First-principles data

gas-phase reaction Pd(hfac)2 + NH3 → Pd(NH2)(hfac) + Hhfac, hfac: hexafluoroacetylacetonato / PBE0-D3(BJ) (remark: not checked against measurements) / reaction enthalpy at 298 K 163.2 kJ/mol / reaction entropy at 298 K and 1 bar 75 J/(mol K)
the gas-phase reaction B(NEt2)3 → BH(NEt2)2 + EtN=CHMe / r²SCAN-D4//PBE0-D3(BJ) (remark: not checked against measurements) / reaction enthalpy at 298 K 132.9 kJ/mol
AlF3 + Si2H6 → Al(SiH3)F2 + SiH3F (silylation, gas phase) / r²SCAN-D4//ωB97X-D3(BJ) (remark: not checked against measurements) / reaction enthalpy at 298 K 40.6 kJ/mol
the gas-phase reaction Zr(CH3)2Cp2 → ZrCp2 + C2H6 / PBE0-D3(BJ) (remark: not checked against measurements) / reaction enthalpy at 298 K 152.2 kJ/mol / reaction entropy at 298 K and 1 bar 151 J/(mol K)
gas-phase reaction Pb(OEt)4 → Pb(OH)(OEt)3 + C2H4 / ωB97M(2)//PBE0-D3(BJ) (remark: not checked against measurements) / reaction enthalpy at 298 K 61.1 kJ/mol
the gas-phase reaction TaCl4(NHMe) → TaHCl4 + HN=CH2 / CCSD(T)//PBE0-D3(BJ) (remark: not checked against measurements) / reaction enthalpy at 298 K 219.1 kJ/mol
the gas-phase ligand exchange In(CH3)3 + BCl3 → In(CH3)2Cl + BCl2CH3 / r²SCAN-D4//ωB97X-D3(BJ) (remark: not checked against measurements) / reaction enthalpy at 298 K -106.9 kJ/mol
gas-phase conversion of Ti(CH3)Cl3 to TiCl4 via protonolysis by HCl with release of CH4 / r²SCAN-D4//ωB97X-D3(BJ) (remark: the same calculation in ωB97M-V missed its lab check on transition metals' reaction enthalpies) / reaction enthalpy at 298 K -167.7 kJ/mol
gas-phase oxidative addition IrCp(CO) + Si2H6 → Ir(SiH3)2Cp(CO) / PW6B95-D3(BJ)//ωB97X-D3(BJ) (remark: the same calculation in ωB97M-V missed its lab check on transition metals' reaction enthalpies; strong spin-orbit coupling is left out) / reaction enthalpy at 298 K -339.2 kJ/mol
gas-phase reaction Te(nPr)2 → TeH(nPr) + propene / PBE0-D3(BJ) (remark: not checked against measurements) / reaction enthalpy at 298 K 97.3 kJ/mol / reaction entropy at 298 K and 1 bar 180 J/(mol K)
gas-phase reaction [CH3][N]1[SiH]2[N]([CH3])[C]12[CH3] → [CH3][N]1[SiH]2[N][C]12[CH3] + CH3 / r²SCAN-D4//PBE0-D3(BJ) / reaction enthalpy at 298 K 245.2 kJ/mol
gas-phase reaction MoH2(EtCp)2 → MoH2(EtCp) + EtCp / optB88-vdW//PBE0-D3(BJ) (remark: not checked against measurements; a ground state's spin is unsure) / reaction enthalpy at 298 K 488.6 kJ/mol